W$_3$RuCN$_3$ (#187) by HSE06 hybrid DFT (remark: doubtful: it includes the strain energy of another functional's geometry) → E$_{form}$ 0.11 eV per atom
BiIn$_2$SbSe$_4$ (#10), ε$_{biax}$ = +1.6% in the (001) plane by r2SCAN meta-GGA → wavenumber of the lowest-lying optical phonon at the Brillouin zone centre (negative if imaginary) -57.86 cm⁻¹
Ti$_2$SrCa$_2$O$_7$ (#139) by r2SCAN meta-GGA → static dielectric constant 268.2
CaAs$_2$O$_6$ (#162) by DFT (PBEsol) → V/N 11.7 A^3/atom
PbSn$_3$Co$_2$ (#42), external pressure of 8 GPa by DFT (PBEsol) → density of states N(E) averaged over approximately E$_F$ ± 0.2 eV 0.481 states/eV per atom
n = 3 Ruddlesden–Popper Ti$_3$Sr$_4$O$_{10}$ by DFT (PBEsol) → V/N 12.4 A^3/atom
2H-tungsten disulfide, +2% [1$\bar{1}$00] uniaxial strain, lateral dimensions fixed by GFN1-xTB (tight binding) (remark: doubtful: it relaxed to a cell whose proportions differ from the given one's by over 8%) → energy relative to the unstrained structure 4.154 meV per atom, uniaxial tensile stress (negative in compression) 3.794 GPa
Ti3Zn6SiGe2 (C2/m) by r2SCAN meta-GGA → avg. distance from Si to its 12 NNs 2.725 Å, avg. distance from Ge to its 12 NNs 2.741 Å